First-principles data

crystal  symmetry  case  functional  remark  result
CuAu-I ordered InGaAs2  P-4m2, no. 115  Sb_Ga center, net spin 0 μB at charge +2 and 1 μB at charge +1  HSE  -  mass-weighted displacement ΔQ between the charge states (+2/+1) 2.51 amu^½ Å; largest displacement of an atom between the charge states (+2/+1) 0.13 Å
interstitial O near the a-ZrO2/a-Al2O3 interface  -  5.1 Å into the amorphous Al2O3 from interface 2, bonded to 2 O at charge +2, bonded to 3 Al at charge -2  HSE  one site in one model; a metastable level; its depth differs with its charge; this method missed its lab check; includes rebonding  mass-weighted displacement ΔQ between the charge states (+2/+1) 10.3 amu^½ Å
sinoite (Si2N2O)  -  N_O center, net spin 2 μB at charge +1 and 1 μB at charge 0, in a metastable form at charge 0  r²SCAN  one charge would lose its carrier to a band  mass-weighted displacement ΔQ between the charge states (+1/0) 1.54 amu^½ Å; largest displacement of an atom between the charge states (+1/0) 0.31 Å
near-interfacial O vacancy in the Al2O3/In0.5Ga0.5As(001) heterostructure (As-terminated substrate)  -  3.6 Å into the amorphous Al2O3 from interface 2, the lower As-terminated (001) face of In0.5Ga0.5As against Al2O3, at a site bonded to 3 Al  HSE  one site in one model; a metastable level; includes a wider rearrangement of the stack; not converged with the cell's size; this method missed its lab check; includes rebonding  mass-weighted displacement ΔQ between the charge states (+1/0) 5.7 amu^½ Å
theta-Al2O3  C2/m, no. 12  H_i center, net spin 0 μB at charge +1 and 1 μB at charge 0  DD-r2SCAN  one charge is never the lowest (negative U)  mass-weighted displacement ΔQ between the charge states (+1/0) 1.93 amu^½ Å; largest displacement of an atom between the charge states (+1/0) 0.58 Å
wurtzite ZnO  P6_3mc, no. 186  Au_Zn center, net spin 0 μB at charge +1 and 1 μB at charge 0  r²SCAN  -  mass-weighted displacement ΔQ between the charge states (+1/0) 6.82 amu^½ Å; largest displacement of an atom between the charge states (+1/0) 0.90 Å
low quartz (SiO2)  -  Zr_Si–Zr_Si center, net spin 0 μB at charge 0 and 1 μB at charge -1, in a metastable form at charge -1  r²SCAN  the same atoms are lower as another defect; the pair isn't bound at some charges  mass-weighted displacement ΔQ between the charge states (0/-1) 6.30 amu^½ Å; largest displacement of an atom between the charge states (0/-1) 0.63 Å
β-Si3N4  P6_3/m, no. 176  H_i–Ti_Si center, net spin 1 μB at charge -2 and 0 μB at charge -3, in a metastable form at charge -2  r²SCAN  the pair isn't bound at some charges  mass-weighted displacement ΔQ between the charge states (-2/-3) 2.16 amu^½ Å; largest displacement of an atom between the charge states (-2/-3) 0.21 Å
4H-SiC  -  V_C–P_C center, on the hexagonal site of C and the hexagonal site of C, net spin 1 μB at charge 0 and 0 μB at charge -1  DD-r2SCAN  one charge is never the lowest (negative U)  mass-weighted displacement ΔQ between the charge states (0/-1) 2.76 amu^½ Å; largest displacement of an atom between the charge states (0/-1) 0.46 Å
antiferrodistortive SrTiO3  -  Tc_Ti center, net spin 3 μB at charge 0 and 2 μB at charge -1  r²SCAN  one charge would lose its carrier to a band; depends on the cell's size; may include a distortion of the host itself  mass-weighted displacement ΔQ between the charge states (0/-1) 1.90 amu^½ Å; largest displacement of an atom between the charge states (0/-1) 0.07 Å
α-CaF2  -  F_i center, net spin 0 μB at charge +1 and 1 μB at charge 0  DD-r2SCAN  the spin is unsure; may be a broken-symmetry spin state  mass-weighted displacement ΔQ between the charge states (+1/0) 9.86 amu^½ Å; largest displacement of an atom between the charge states (+1/0) 1.73 Å
zinc-blende GaP  F-43m  Os on Ga's site, net spin 2 μB at charge -1 and 3 μB at charge -2  HISS  the spin is unsure  mass-weighted displacement ΔQ between the charge states (-1/-2) 1.87 amu^½ Å; largest displacement of an atom between the charge states (-1/-2) 0.10 Å